Simulation summary

We ran Stillinger-Weber (force field) on Cd3STe2 (Imm2) (-3% biaxial strain in the (001) plane) and found that its strain energy per atom is 12.34 meV atom⁻¹ and its half-trace of the in-plane stress tensor (compression negative) is -2.179 GPa.
We ran r2SCAN on La$_{4}$Se$_{3}$O$_{4}$ (Amm2, orthorhombic) ((010) in-plane biaxial strain of -1.6%) and found that its strain energy per atom is 5.029 meV atom⁻¹ and its half-trace of the in-plane stress tensor (compression negative) is -2.429 GPa.